First-principles data

With HISS, we obtain for LiCaYF6 (P3) (remark: doubtful) an orientationally averaged effective hole mass (harmonic average) of 1.773 m0.

With DFT-PBEsol, we obtain for Au$_2$MgTi (P6$_3$/mmc, #194) (remark: doubtful) a ρ$_{ab}$ (phonon-limited, 300 K) of 108.5 uOhm cm, a c-axis electron-phonon resistivity at room temperature of 101.6 uOhm cm, an electron-phonon interaction constant lambda of 0.533 and an electron MFP at room temperature of 5.274 nm.